Calculated properties

[OFR2] ScZrAl [I4mm, no. 107]: formation energy from the elements = -0.32 eV per atom
[PET-OMAD-S (machine-learned potential)] TaRu2In [Fm-3m, no. 225]: formation energy from the elements = -0.30 eV per atom
[r2SCAN-L] ordered AuBr0.5I0.5 [P-421m, no. 113] (remark: doubtful: it includes the strain energy of another functional's geometry): formation energy from the elements = -0.23 eV per atom
[DFT (r2SCAN)] HgP2 [Pna21]: formation energy from the elements = -0.01 eV per atom
[rMS-RPBEl] Au2Cu2In [C2/m, no. 12]: formation energy from the elements = -0.10 eV per atom
[DFT (LDA)] Mg3PtGa3Ge2 [P-62m, no. 189]: formation energy from the elements = -0.40 eV per atom
[rVV10] GeSeTe [C2/m, no. 12]: formation energy from the elements = -0.06 eV per atom
[hybrid DFT (HSE06)] stannite-type silver zinc tin sulfide: formation energy from the elements = -0.49 eV per atom
[PET-OMAD-S (machine-learned potential)] Li7Zn [Fm-3m, no. 225]: formation energy from the elements = -0.03 eV per atom
[DFT (LDA)] WRu2Zn [Fm-3m]: formation energy from the elements = -0.10 eV per atom
[WC] chalcopyrite-ordered GaAs0.5Sb0.5 (remark: doubtful: it includes the strain energy of another functional's geometry): formation energy from the elements = -0.21 eV per atom
[PBEsol+D3(BJ)] PbMg4Te3Se2 [C2/m, no. 12] (remark: doubtful: it includes the strain energy of another functional's geometry): formation energy from the elements = -0.85 eV per atom
[RPA@r2SCAN] NbPt2 [Immm]: formation energy from the elements = -0.76 eV per atom
[PET-OMAD-S (machine-learned potential)] BaRh2AsP [I4mm, no. 107]: formation energy from the elements = -0.93 eV per atom
[PET-MAD-S 1.6 (machine-learned potential)] HfAuAl [P-6m2]: formation energy from the elements = -0.58 eV per atom
[DFT (LDA)] AlPOS3 [P1, no. 1]: formation energy from the elements = -1.21 eV per atom
[hybrid DFT (HSE06)] Nb2WMo [Fm-3m]: formation energy from the elements = -0.08 eV per atom
[SevenNet-0 (machine-learned potential)] CrAl3Ga [R-3m, no. 166]: formation energy from the elements = -0.13 eV per atom
[DFT (r2SCAN)] MgSnF6 [Fm-3m]: formation energy from the elements = -3.16 eV per atom
[r2SCAN+rVV10] SrSnF6 [R-3m, no. 166]: formation energy from the elements = -3.36 eV per atom
[PET-MAD-S 1.6 (machine-learned potential)] AcLuTe3 [Cmcm]: formation energy from the elements = -1.72 eV per atom
[DFT (PBEsol)] CoPt5Fe2 [I4/mmm]: formation energy from the elements = -0.16 eV per atom
[hybrid DFT (HSE06)] Ti3Ta3C4N2 [P4mm, no. 99]: formation energy from the elements = -1.11 eV per atom
[r2SCAN+rVV10] RbFeTe2 [C2/c, no. 15] (remark: doubtful: it includes the strain energy of another functional's geometry): formation energy from the elements = -0.62 eV per atom
[r2SCAN-L] PbSn2ZnS4 [Cm, no. 8]: formation energy from the elements = -0.62 eV per atom
[DFT (PBEsol)] Pt7In [Fm-3m]: formation energy from the elements = -0.18 eV per atom
[DFT (r2SCAN)] RuAs4 [P-1, no. 2]: formation energy from the elements = -0.25 eV per atom
[RPA@r2SCAN] NbZrS3Te [P3m1, no. 156] (remark: doubtful: it includes the strain energy of another functional's geometry): formation energy from the elements = -1.30 eV per atom
[rVV10] SnSiTe3 [P-31m, no. 162]: formation energy from the elements = -0.15 eV per atom
[vdW-DF3-opt1] MgZnRb2F6 [Fm-3m]: formation energy from the elements = -3.06 eV per atom
[hybrid DFT (HSE06)] WIrCuAl3 [P2/m, no. 10] (remark: doubtful: it includes the strain energy of another functional's geometry): formation energy from the elements = -0.10 eV per atom
[DFT (r2SCAN)] Pb4SnSTe4 [R3m, no. 160]: formation energy from the elements = -0.48 eV per atom